K₂MgMnCl₆ (space group No. 166) | r²SCAN+U+rVV10 | volume: 25.0 Å³/atom